Relaxed structures from a DFT study of interstitial Ni at the Ga core of the perfect 60° dislocation in GaP (F-43m)

They can include metastable forms and reference structures, such as a clean host or a free molecule. Learned potentials proposed many of the starting structures, and made any amorphous part.

The defect in the dipole's cell (Ga288NiP288, charge +1, net moment 0.9 μB), relaxed in r2SCAN:
577
Lattice="18.2202 -18.9769 -0.8794 21.7806 18.9769 0.4988 0 0 15.4207" pbc="T T T"
P 22.126 -3.561 -0.013
Ga 17.612 -2.762 -0.018
Ga 24.341 -2.735 -0.022
P 20.071 -6.718 0.144
Ga 22.291 -5.933 0.124
P 15.461 -3.603 0.066
P 19.853 -16.208 0.195
Ga 15.504 -15.416 0.249
Ga 22.14 -15.411 0.194
P 22.299 -13.039 0.221
Ga 24.572 -12.282 0.24
Ga 17.867 -12.247 0.247
P 17.908 -9.885 0.247
P 24.626 -9.886 0.22
Ga 20.125 -9.087 0.205
P 26.907 -6.694 0.229
Ga 15.637 -5.951 0.201
P 29.214 -3.307 0.229
P 10.666 -0.666 0.246
P 15.652 -13.057 0.305
Ga 26.889 -9.103 0.274
Ga 29.151 -5.776 0.277
Ga 13.528 -9.122 0.358
P 13.472 -6.793 0.357
Ga 11.186 -2.934 0.376
P 11.33 -9.896 0.484
Ga 31.642 -2.637 0.495
Ga 9.108 -6.133 0.589
P 38.893 -0.417 0.64
P 6.885 -6.783 0.695
P 9.095 -3.844 0.711
P 32.252 -0.31 0.711
Ga 34.562 0.426 0.671
Ga 4.982 -2.747 0.846
P 35.062 2.76 0.808
Ga 33.121 6.768 0.925
P 5.517 -0.428 1.037
Ga 7.858 0.305 1.048
Ga 1.171 0.425 1.013
Ga 30.905 3.812 0.966
P 30.896 6.108 1.024
P 8.487 2.631 1.112
P 28.747 3.005 1.117
Ga 28.669 9.88 1.125
Ga 10.909 3.321 1.236
P 10.881 5.771 1.219
Ga 26.498 6.809 1.199
P 13.136 9.081 1.243
P 26.462 9.134 1.218
P 24.337 5.953 1.308
Ga 13.126 6.658 1.289
P 19.874 9.086 1.334
Ga 15.39 9.877 1.311
Ga 22.091 9.889 1.309
P 15.456 12.27 1.319
P 22.148 12.25 1.34
Ga 24.364 13.068 1.3
P 15.62 2.732 1.412
P 22.313 2.756 1.446
Ga 17.835 3.549 1.439
Ga 24.464 3.603 1.362
P 17.694 5.919 1.362
Ga 19.91 6.721 1.358
Ga 17.726 13.039 1.358
P 17.924 15.407 1.422
P 24.536 15.424 1.38
Ga 20.207 16.217 1.426
P 13.861 -0.505 1.5
Ga 16.013 0.377 1.592
Ga 22.695 0.408 1.646
P 20.525 -0.419 1.669
P 27.161 -0.342 1.696
P 18.756 -3.569 1.927
Ga 20.948 -2.767 1.888
P 25.573 -3.515 1.96
Ga 14.344 -2.804 1.974
Ga 27.829 -2.659 2.045
Ga 29.072 0.869 1.959
Ga 18.786 -15.404 2.13
Ga 21.194 -12.244 2.149
P 21.245 -9.872 2.136
Ga 23.486 -9.091 2.134
P 16.747 -6.738 2.129
P 23.451 -6.708 2.07
Ga 18.938 -5.93 2.062
Ga 25.69 -5.902 2.101
P 16.541 -16.23 2.164
P 18.953 -13.04 2.168
Ga 14.599 -12.24 2.246
P 28.007 -9.934 2.218
Ga 16.811 -9.092 2.178
P 30.278 -6.623 2.234
P 14.616 -9.9 2.272
Ga 12.374 -6.036 2.3
P 12.254 -3.717 2.283
Ga 10.229 -9.161 2.433
Ga 32.565 -5.887 2.365
P 32.729 -3.499 2.425
P 10.203 -6.855 2.49
Ga 35.071 -2.751 2.477
Ga 5.844 -5.969 2.646
P 35.575 -0.414 2.589
Ga 37.861 0.405 2.576
P 5.929 -3.631 2.75
Ga 8.139 -2.973 2.676
Ga 31.362 0.693 2.679
Ga 34.1 3.644 2.754
P 34.176 5.972 2.833
P 2.205 -0.396 2.935
P 31.897 2.966 2.865
P 8.75 -0.707 3.001
Ga 4.495 0.416 2.962
P 5.009 2.752 2.999
Ga 7.36 3.475 3.033
Ga 29.804 6.837 2.974
P 29.774 9.145 3.031
Ga 27.65 3.764 3.066
P 7.466 5.87 3.055
P 27.608 6.074 3.109
Ga 9.753 6.616 3.131
P 12.172 2.617 3.203
P 14.304 5.889 3.237
Ga 23.228 6.743 3.238
P 16.521 9.082 3.246
P 23.185 9.097 3.228
Ga 12.014 9.918 3.154
Ga 25.379 9.914 3.161
P 25.414 12.254 3.211
Ga 12.633 0.26 3.324
P 25.57 2.806 3.295
Ga 14.409 3.502 3.302
P 21.037 5.929 3.287
Ga 16.542 6.701 3.277
Ga 18.76 9.874 3.262
P 18.827 12.244 3.283
Ga 21.067 13.046 3.277
P 21.264 15.409 3.344
Ga 23.51 16.242 3.322
P 18.999 2.753 3.387
Ga 21.186 3.568 3.358
P 17.19 -0.422 3.562
P 23.847 -0.414 3.613
Ga 19.366 0.399 3.558
Ga 25.98 0.48 3.575
P 22.117 -3.563 3.848
Ga 17.616 -2.762 3.831
Ga 24.337 -2.762 3.842
P 15.464 -3.603 3.918
P 19.853 -16.207 4.05
Ga 22.14 -15.41 4.049
P 20.068 -6.72 3.999
Ga 22.286 -5.932 3.98
P 29.166 -3.294 4.048
Ga 15.504 -15.416 4.104
P 22.299 -13.038 4.076
Ga 24.572 -12.279 4.095
Ga 17.867 -12.248 4.102
P 17.907 -9.886 4.102
P 24.624 -9.881 4.073
Ga 20.124 -9.088 4.06
Ga 26.879 -9.078 4.117
P 26.882 -6.65 4.056
Ga 15.637 -5.951 4.055
Ga 29.135 -5.759 4.124
P 10.664 -0.672 4.085
P 15.652 -13.057 4.16
Ga 13.528 -9.121 4.213
P 13.471 -6.793 4.212
Ga 11.183 -2.939 4.231
P 11.331 -9.896 4.339
Ga 31.626 -2.633 4.337
Ga 9.108 -6.135 4.444
P 38.894 -0.417 4.495
Ga 34.56 0.427 4.526
P 6.885 -6.784 4.55
P 9.092 -3.846 4.566
P 32.247 -0.31 4.566
Ga 4.981 -2.747 4.701
P 35.062 2.761 4.663
Ga 30.906 3.814 4.822
Ga 33.122 6.769 4.78
P 5.515 -0.428 4.892
Ga 7.855 0.304 4.904
Ga 1.172 0.425 4.869
P 30.896 6.109 4.879
P 8.487 2.629 4.966
P 28.747 3.009 4.974
Ga 28.669 9.88 4.98
Ga 10.91 3.318 5.094
P 10.884 5.767 5.076
Ga 13.127 6.657 5.144
Ga 26.499 6.811 5.053
P 13.138 9.082 5.1
P 26.462 9.135 5.073
Ga 24.461 3.609 5.214
P 17.694 5.919 5.216
P 24.336 5.957 5.161
Ga 19.91 6.721 5.209
P 19.875 9.086 5.188
Ga 15.392 9.877 5.167
Ga 22.091 9.889 5.164
P 15.457 12.269 5.176
P 22.149 12.25 5.195
Ga 17.727 13.038 5.215
Ga 24.364 13.068 5.155
P 24.535 15.424 5.235
P 15.621 2.732 5.266
P 22.31 2.764 5.298
Ga 17.835 3.549 5.291
P 17.925 15.406 5.278
Ga 20.208 16.217 5.282
P 13.861 -0.505 5.353
Ga 16.013 0.377 5.443
P 20.52 -0.416 5.523
Ga 22.686 0.419 5.491
P 27.157 -0.335 5.551
Ga 20.936 -2.765 5.742
P 18.749 -3.569 5.781
P 25.566 -3.509 5.819
Ga 14.344 -2.805 5.825
Ga 29.069 0.874 5.817
P 23.448 -6.707 5.926
Ga 18.936 -5.93 5.917
Ga 27.823 -2.652 5.897
P 16.54 -16.23 6.019
Ga 18.786 -15.404 5.985
P 18.953 -13.04 6.023
Ga 21.193 -12.245 6.004
P 21.244 -9.872 5.991
Ga 16.81 -9.093 6.034
Ga 23.485 -9.091 5.991
P 16.745 -6.739 5.984
Ga 25.685 -5.898 5.958
Ga 14.599 -12.24 6.101
P 14.615 -9.9 6.128
P 28.002 -9.925 6.058
P 30.269 -6.616 6.08
P 12.253 -3.715 6.138
Ga 12.375 -6.035 6.155
Ga 32.559 -5.884 6.217
Ga 10.23 -9.16 6.288
P 10.204 -6.855 6.346
P 32.717 -3.496 6.271
Ga 35.065 -2.75 6.328
P 35.573 -0.414 6.443
Ga 37.86 0.405 6.431
Ga 5.844 -5.969 6.502
Ga 8.139 -2.974 6.532
Ga 31.359 0.693 6.535
P 5.929 -3.631 6.605
Ga 34.1 3.644 6.61
P 31.898 2.965 6.72
P 34.176 5.972 6.688
P 2.206 -0.396 6.791
Ga 4.495 0.416 6.819
Ga 29.806 6.84 6.83
P 8.749 -0.706 6.854
P 5.009 2.752 6.854
Ga 7.361 3.475 6.888
Ga 27.652 3.771 6.921
P 7.466 5.871 6.909
P 29.775 9.147 6.886
P 27.609 6.081 6.964
Ga 9.751 6.621 6.979
Ga 12.01 9.923 7.005
Ga 25.38 9.914 7.017
P 12.173 2.616 7.059
P 25.568 2.824 7.148
P 14.305 5.889 7.093
P 21.035 5.936 7.14
Ga 16.543 6.7 7.132
Ga 23.23 6.743 7.095
P 16.522 9.082 7.101
P 23.186 9.096 7.084
Ga 18.761 9.872 7.118
P 18.828 12.242 7.138
P 25.414 12.255 7.067
Ga 21.068 13.046 7.133
Ga 12.632 0.257 7.178
P 18.997 2.756 7.241
Ga 14.41 3.501 7.157
Ga 21.18 3.58 7.207
P 21.265 15.408 7.199
Ga 23.51 16.242 7.178
P 17.185 -0.421 7.415
Ga 19.359 0.403 7.41
Ga 25.976 0.505 7.421
P 23.836 -0.373 7.464
P 22.107 -3.558 7.702
Ga 17.609 -2.761 7.684
Ga 24.302 -2.706 7.661
Ga 22.286 -5.931 7.835
P 15.46 -3.604 7.772
P 19.852 -16.208 7.905
Ga 22.14 -15.411 7.904
P 22.298 -13.039 7.931
Ga 24.572 -12.281 7.95
P 24.623 -9.885 7.928
Ga 20.123 -9.087 7.915
P 20.067 -6.718 7.854
P 26.887 -6.67 7.901
Ga 15.637 -5.952 7.911
P 29.17 -3.297 7.899
P 10.664 -0.668 7.943
Ga 15.504 -15.416 7.959
P 15.651 -13.057 8.015
Ga 17.867 -12.248 7.957
P 17.907 -9.885 7.957
Ga 26.882 -9.089 7.966
Ga 29.133 -5.766 7.981
Ga 13.528 -9.121 8.069
P 13.472 -6.792 8.068
Ga 11.183 -2.935 8.087
P 11.331 -9.895 8.194
Ga 31.626 -2.633 8.192
Ga 9.108 -6.134 8.3
P 6.885 -6.783 8.406
P 9.093 -3.845 8.421
P 38.892 -0.417 8.35
P 32.246 -0.31 8.421
Ga 34.56 0.426 8.382
P 35.061 2.76 8.519
Ga 4.982 -2.747 8.557
Ga 33.123 6.77 8.636
P 5.516 -0.427 8.749
Ga 1.172 0.424 8.724
Ga 30.907 3.816 8.677
P 30.897 6.111 8.735
Ga 7.857 0.304 8.757
P 8.487 2.63 8.821
P 28.748 3.017 8.829
Ga 28.67 9.881 8.836
Ga 10.91 3.321 8.947
P 10.882 5.772 8.928
Ga 26.499 6.812 8.909
P 26.463 9.136 8.929
P 24.338 5.957 9.019
Ga 13.126 6.659 8.998
P 13.136 9.083 8.951
P 19.875 9.085 9.045
Ga 15.39 9.878 9.02
Ga 22.092 9.889 9.02
P 15.454 12.27 9.028
Ga 24.364 13.068 9.011
P 15.621 2.732 9.122
P 22.302 2.789 9.149
Ga 17.836 3.55 9.148
Ga 24.465 3.608 9.077
P 17.694 5.919 9.072
Ga 19.911 6.72 9.067
P 22.149 12.25 9.051
Ga 17.725 13.038 9.068
P 17.922 15.407 9.129
P 24.536 15.424 9.091
Ga 20.206 16.216 9.135
P 13.861 -0.506 9.209
Ga 16.012 0.377 9.3
Ga 22.663 0.457 9.338
P 20.511 -0.41 9.375
P 27.148 -0.316 9.383
P 18.739 -3.569 9.634
P 25.547 -3.564 9.583
Ga 20.919 -2.759 9.59
Ga 14.344 -2.805 9.682
Ga 27.826 -2.619 9.713
Ga 29.067 0.88 9.666
Ga 18.785 -15.406 9.84
P 21.24 -9.878 9.846
Ga 23.481 -9.102 9.846
P 16.747 -6.739 9.841
P 23.441 -6.722 9.779
Ga 18.939 -5.931 9.775
Ga 25.68 -5.933 9.799
P 16.539 -16.231 9.874
P 18.951 -13.042 9.878
Ga 21.191 -12.249 9.859
P 28.001 -9.926 9.915
Ga 16.811 -9.093 9.889
P 30.271 -6.621 9.935
Ga 14.599 -12.24 9.956
P 14.616 -9.9 9.983
Ga 12.374 -6.034 10.011
P 12.254 -3.714 9.994
Ga 10.229 -9.159 10.144
Ga 32.559 -5.886 10.071
P 32.72 -3.498 10.124
P 10.203 -6.854 10.201
Ga 35.067 -2.752 10.183
P 35.572 -0.415 10.299
Ga 37.859 0.404 10.286
Ga 5.845 -5.967 10.357
Ga 8.142 -2.97 10.387
Ga 31.356 0.692 10.389
P 5.932 -3.63 10.46
Ga 34.1 3.643 10.465
P 34.176 5.972 10.543
P 2.205 -0.396 10.646
P 31.897 2.964 10.575
P 8.759 -0.704 10.709
Ga 4.495 0.415 10.674
P 5.009 2.752 10.71
Ga 7.36 3.475 10.743
Ga 29.805 6.838 10.685
P 29.775 9.146 10.742
Ga 27.647 3.766 10.778
P 7.466 5.87 10.764
P 27.608 6.077 10.821
Ga 9.751 6.622 10.835
P 12.173 2.616 10.912
P 14.304 5.89 10.947
P 23.186 9.097 10.94
Ga 12.011 9.92 10.859
Ga 25.38 9.915 10.872
P 25.415 12.255 10.922
Ga 12.627 0.253 11.03
P 25.572 2.799 11.008
Ga 14.409 3.501 11.011
P 21.036 5.934 11
Ga 16.542 6.701 10.987
Ga 23.23 6.744 10.951
P 16.521 9.082 10.956
Ga 18.76 9.873 10.973
P 18.827 12.243 10.992
Ga 21.067 13.046 10.987
Ga 23.51 16.242 11.033
P 18.997 2.757 11.099
Ga 21.181 3.577 11.074
P 21.264 15.409 11.053
P 17.186 -0.421 11.274
P 23.804 -0.334 11.296
Ga 19.36 0.404 11.27
Ga 25.981 0.462 11.288
Ga 24.187 -2.662 11.433
Ga 17.612 -2.761 11.545
P 15.462 -3.603 11.63
P 22.067 -3.572 11.559
Ni 26.393 -3.277 11.589
P 20.073 -6.719 11.712
Ga 22.299 -5.943 11.697
P 19.852 -16.208 11.76
Ga 15.504 -15.416 11.814
Ga 22.14 -15.411 11.759
P 22.298 -13.04 11.787
Ga 24.572 -12.282 11.805
Ga 17.867 -12.248 11.813
P 17.907 -9.885 11.813
P 24.624 -9.886 11.784
Ga 20.124 -9.088 11.772
Ga 26.882 -9.085 11.824
P 26.884 -6.662 11.766
Ga 15.637 -5.951 11.767
Ga 29.14 -5.769 11.837
P 29.168 -3.313 11.765
P 10.666 -0.663 11.814
P 15.652 -13.057 11.871
Ga 13.528 -9.121 11.924
P 13.472 -6.793 11.923
Ga 11.185 -2.93 11.942
P 11.331 -9.896 12.049
Ga 31.645 -2.63 12.052
Ga 9.108 -6.132 12.155
P 38.893 -0.417 12.205
Ga 34.561 0.429 12.237
P 6.885 -6.783 12.261
P 9.096 -3.843 12.277
P 32.246 -0.306 12.276
Ga 4.982 -2.747 12.412
P 35.062 2.761 12.374
Ga 30.906 3.813 12.533
Ga 33.122 6.769 12.491
P 5.518 -0.428 12.604
Ga 7.86 0.304 12.611
Ga 1.171 0.424 12.579
P 30.896 6.108 12.59
P 8.487 2.631 12.677
P 28.747 3.009 12.683
Ga 28.669 9.881 12.691
Ga 10.91 3.32 12.801
P 10.882 5.771 12.783
Ga 26.499 6.811 12.765
P 13.135 9.082 12.806
P 26.463 9.135 12.784
Ga 24.465 3.604 12.927
P 17.694 5.92 12.928
P 24.337 5.954 12.873
Ga 13.126 6.659 12.853
Ga 19.91 6.721 12.924
P 19.874 9.086 12.9
Ga 15.39 9.878 12.875
Ga 22.091 9.889 12.875
P 15.455 12.27 12.883
P 22.148 12.25 12.906
Ga 17.725 13.038 12.923
Ga 24.364 13.068 12.866
P 24.536 15.425 12.946
P 15.621 2.732 12.978
P 22.307 2.774 13.016
Ga 17.835 3.55 13.005
P 17.923 15.406 12.985
Ga 20.207 16.216 12.99
P 13.861 -0.506 13.065
P 20.515 -0.413 13.237
Ga 16.012 0.377 13.157
Ga 22.675 0.433 13.217
P 27.169 -0.358 13.271
P 18.745 -3.569 13.497
Ga 14.345 -2.804 13.539
Ga 20.928 -2.758 13.469
Ga 29.062 0.878 13.539
P 23.464 -6.71 13.643
Ga 18.938 -5.93 13.63
P 25.689 -3.586 13.634
P 16.54 -16.23 13.729
Ga 18.786 -15.404 13.695
P 18.953 -13.04 13.734
Ga 21.194 -12.245 13.715
P 21.245 -9.873 13.702
Ga 16.811 -9.092 13.745
Ga 23.488 -9.094 13.702
P 16.746 -6.738 13.695
Ga 25.724 -5.946 13.709
Ga 27.905 -2.657 13.677
Ga 14.599 -12.24 13.811
P 14.616 -9.9 13.838
P 28.002 -9.927 13.773
P 30.275 -6.626 13.793
P 12.255 -3.715 13.849
Ga 12.374 -6.034 13.866
Ga 32.562 -5.886 13.927
Ga 10.229 -9.159 13.999
P 32.726 -3.498 13.987
Ga 35.07 -2.752 14.039
P 10.203 -6.854 14.056
Ga 37.86 0.405 14.141
Ga 5.845 -5.968 14.212
Ga 8.142 -2.97 14.242
P 35.574 -0.415 14.153
Ga 31.356 0.692 14.248
P 5.932 -3.63 14.316
Ga 34.1 3.644 14.32
P 31.898 2.964 14.43
P 34.176 5.972 14.399
P 2.205 -0.396 14.501
Ga 4.495 0.415 14.528
Ga 29.805 6.838 14.54
P 8.76 -0.705 14.566
P 5.009 2.752 14.565
Ga 7.361 3.475 14.598
Ga 27.651 3.767 14.631
P 7.466 5.87 14.62
P 29.775 9.146 14.597
P 27.609 6.077 14.675
Ga 9.752 6.621 14.691
Ga 12.012 9.917 14.717
Ga 25.379 9.914 14.727
P 12.172 2.616 14.768
P 14.304 5.889 14.803
Ga 16.541 6.701 14.843
Ga 23.229 6.742 14.805
P 16.52 9.083 14.811
P 23.186 9.096 14.795
Ga 18.759 9.873 14.828
P 18.827 12.243 14.848
P 25.415 12.255 14.777
Ga 21.067 13.046 14.843
Ga 12.628 0.256 14.887
P 25.572 2.809 14.86
Ga 14.409 3.501 14.867
Ga 21.184 3.573 14.932
P 21.036 5.932 14.856
P 21.264 15.409 14.908
Ga 23.51 16.242 14.887
P 18.998 2.755 14.955
P 17.188 -0.421 15.13
Ga 19.363 0.402 15.13
Ga 25.99 0.484 15.14
P 23.85 -0.399 15.169
